Calculated properties

compound  system  theory  remark  log10 of the equilibrium fractional coverage of the molecular (non-dissociated) precursor state at 250 °C, ignoring its reactions
NH2/NH-terminated amorphous Si3N4 (4.3 NH2/nm², 4.3 NH/nm²)  tetrakis(dimethylamido)hafnium adsorbed on a full inhibitor layer of acetic acid (bound by AcOH + NH2* → C2H3O2* + NH3; 4.3 per nm²), less one molecule per cell,, 1.16 nm² supercell, gas pressure 10 Pa  transition-state theory on HSE06-D3(BJ)//r2SCAN+rVV10  not checked against measurements; one patch of a glass that a learned potential made; the slab has a lower form; with estimated vibrations  -7.8
bare W(110)  (cyclopentadienyl)tris(dimethylamido)hafnium adsorbed on a full inhibitor layer of (dimethylamino)trimethylsilane (bound by SiMe3(NMe2) → SiC5H14N* + ½ H2; 2.0 per nm²), less one molecule per cell,, 1.48 nm² cell, gas at 10 Pa  transition-state theory on r2SCAN+rVV10  not checked against measurements; with estimated vibrations  0.0
bare Ru(0001)  (cyclopentadienyl)tris(dimethylamido)hafnium adsorbed on a full inhibitor layer of 1-hexyne (bound by BuCCH → C6H9* + ½ H2; 6.3 per nm²), 1.57 nm² cell, gas at 10 Pa  transition-state theory on r2SCAN+rVV10  not checked against measurements; with estimated vibrations  -10.1
methylated a-SiO2 slab modeling SiOCH, bearing 2.8 Si-CH3 groups and 1.4 OH groups per nm²  imidazole adsorbed, 1.45 nm² supercell, gas pressure 10 Pa  transition-state theory on rev-vdW-DF2//r2SCAN+rVV10  not checked against measurements; one patch of a glass that a learned potential made; the slab may have a lower form  -4.0